When the MgSO4 (110) surface in #141 (4.7 Å film) is calculated with HISS, the calculated smallest direct gap is 7.903 eV.
We ran HISS on the (110) surface of MgZn2Te3 in C2221 (11.8 Å film) and found that its calculated smallest direct gap is 3.133 eV.